Calculated properties

formula  space group  system  functional  remark  result
BiSbI$_{6}$  P312  ultrathin sheet, 1L  MACE-MPA-0+D3(BJ) (machine-learned potential)  -  ΔE$_{f}$ -0.7 eV/atom
(10-10) Al$_{5}$GaN$_{6}$ surface  P31m  slab thickness = 14.1 Å  LDA  doubtful: it includes the strain energy of another functional's geometry  γ$_{surf}$ 2.7 J/m2
Al2CO  P-6m2  (11-20) surface, 8.7 Å film  r²SCAN  -  E$_{vac}$ − E$_{VBM}$ 5.3 eV
MnNi2  -  (110) film, about 8 Å thick, with Fe for the outermost Ni  WC  -  magnetic moment per atom 2.3 μB per atom
TiMoSe$_{4}$  P-6m2  point defect Nb$_{Ti}$, 11.1% Nb doping  optB88-vdW  -  N(E) within ~0.4 eV of E$_{F}$ 0.340 states/eV per atom
PbSO3  P21/m  (010) surface, 8.0 Å film  GGA-PBEsol  -  γ$_{surf}$ 0.4 J/m2
ordered Ta$_{0.5}$Nb$_{0.5}$Co$_{3}$  Fm-3m  point defect Mo$_{Ta}$, substituted fraction x = 1/4  rev-vdW-DF2  doubtful: it includes the strain energy of another functional's geometry  ΔE$_{sub}$ 0.9 eV
BaSi2  P6/mmm  -  GGA-PBEsol  -  N(E) within ~0.2 eV of E$_{F}$ 0.573 states/eV per atom